amorphous SiO2 surface with an OH density of 4.1 nm⁻², tricarbonyl(trimethylenemethane)ruthenium adsorbed on a full inhibitor layer of (3-aminopropyl)triethoxysilane (bound by APTES + H* → SiC7H18NO2* + C2H6O; 1.4 per nm²), less one molecule per cell,, surface cell area 1.45 nm² by transition-state theory on HSE06-D3(BJ)//r2SCAN+rVV10 (remark: not checked against measurements; one patch of a glass that a learned potential made; the slab has a lower form; with estimated vibrations) → Arrhenius activation energy for molecular desorption (250 °C) 0.77 eV, lg(k_des/s⁻¹), molecular desorption, T = 150 °C 8.4, lg(k_des/s⁻¹), molecular desorption, T = 250 °C 10.2, lg(k_des/s⁻¹), molecular desorption, T = 350 °C 11.3